Simulation summary

| formula | symmetry | system | functional | remark | result | measured |
|---|---|---|---|---|---|---|
| tantalum hemicarbide | Pnma, No. 62 | - | DFT (PBEsol) | - | formation energy from the elements -0.66 eV per atom | Ta2C (hexagonal, P-3m1): formation enthalpy = -213.4 kJ/mol (298 K) |
| C2 Mo1 Ta3 | P3m1, No. 156 | neutral vacant Ta site (Va_Ta) (site 1 of 3), supercell size: 24 atoms, reference: pure elements | DFT (PBEsol) | - | formation enthalpy 5.23 eV | - |
| Mn2FeCo | Pmm2 | Re substituting for Mn (next to 2 Co, 4 Fe and 6 Mn), 1 in 16 | HSE06 hybrid DFT | - | density of states N(E) averaged over approximately E_F ± 0.4 eV 0.738 states/eV per atom | - |
| Cd4 Hg1 Se1 Te4 | I-4, No. 82 | - | PBEsol+D3 | - | theoretical bandgap 0.49 eV | - |
| Ni1 Pd3 Se8 Sr4 | C2/m, No. 12 | - | r2SCAN meta-GGA | doubtful: the gap is so narrow that the bands may be inverted | electron effective mass 0.54 m₀ | - |
| Au1 Bi2 Pd3 Sb6 | R-3, No. 148 | neutral Bi antisite on the Au site (Bi_Au), supercell size: 48 atoms, reference: pure elements | SCAN+rVV10 | doubtful: it includes the strain energy of another functional's geometry | formation enthalpy 0.92 eV | - |
| Al1 N1 Y3 | Pm-3m, No. 221 | - | r2SCAN meta-GGA | - | density of states N(E) averaged over approximately E_F ± 0.4 eV 0.381 states/eV per atom | - |
| L12 NbRu3 | Pm-3m | Ge substituting for Nb, 12.5% Ge | r2SCAN meta-GGA | - | a-axis lattice constant 3.864 angstrom; average of the 12 shortest interatomic distances from the doping site 2.696 angstrom; ΔV/V (per-atom volumes) -0.600 % | - |